At the DFT (r2SCAN) level, Mg12Ti3CO13N (#156) (wavelength: 555, thickness: 200) shows a CIELAB a* of 15, a CIE b* of 25, a chroma √(a*² + b*²) of 29, a flat-surface solar absorptance of 71 %, a light transmittance τv of a layer of thickness 200 nm under daylight illumination of 7 % and a bandwidth of hyperbolic dispersion of 0.44 eV.
According to DFT (PBEsol), CaN4 (#62) (wavelength: 532, thickness: 10) has a CIELAB a* of -6, a CIE b* of 26, a chroma √(a*² + b*²) of 27, a flat-surface solar absorptance of 40 %, a light transmittance τv of a layer of thickness 10 nm under daylight illumination of 78 % and a bandwidth of hyperbolic dispersion of 0.20 eV.
At the DFT (PBEsol) level, Mg3Zr4N7 (Cmmm) (wavelength: 1064, thickness: 10) shows a CIELAB a* of -3, a CIE b* of -6, a chroma √(a*² + b*²) of 7, a flat-surface solar absorptance of 66 %, a light transmittance τv of a layer of thickness 10 nm under daylight illumination of 62 % and a bandwidth of hyperbolic dispersion of 0.69 eV.
According to DFT (PBEsol), CaLaAg2O4 (P4/mmm) (wavelength: 633, thickness: 10) has a CIELAB a* of -5, a CIE b* of -13, a chroma √(a*² + b*²) of 14, a flat-surface solar absorptance of 60 %, a light transmittance τv of a layer of thickness 10 nm under daylight illumination of 84 % and a bandwidth of hyperbolic dispersion of 1.31 eV.
According to DFT (r2SCAN), Rb7Na6Cu30Au14 (#123) (wavelength: 633, thickness: 10) has a CIELAB a* of -2, a CIE b* of -8, a chroma √(a*² + b*²) of 8, a flat-surface solar absorptance of 46 %, a light transmittance τv of a layer of thickness 10 nm under daylight illumination of 40 % and a bandwidth of hyperbolic dispersion of 0.06 eV.
At the DFT (r2SCAN) level, Sr8MnGe (R3m) (wavelength: 555, thickness: 10) shows a CIELAB a* of 0.00, a CIE b* of 9, a chroma √(a*² + b*²) of 9, a flat-surface solar absorptance of 46 %, a light transmittance τv of a layer of thickness 10 nm under daylight illumination of 55 % and a bandwidth of hyperbolic dispersion of 0.00 eV.
According to DFT (r2SCAN), orthorhombic CaNbO3 (wavelength: 633, thickness: 10) has a CIELAB a* of 53, a CIE b* of 20, a chroma √(a*² + b*²) of 57, a flat-surface solar absorptance of 49 %, a light transmittance τv of a layer of thickness 10 nm under daylight illumination of 96 % and a bandwidth of hyperbolic dispersion of 0.00 eV.
According to DFT (PBEsol), PdPt2Al6 (#164) (wavelength: 532, thickness: 10) has a CIELAB a* of -10, a CIE b* of 43, a chroma √(a*² + b*²) of 44, a flat-surface solar absorptance of 20 %, a light transmittance τv of a layer of thickness 10 nm under daylight illumination of 60 % and a bandwidth of hyperbolic dispersion of 0.00 eV.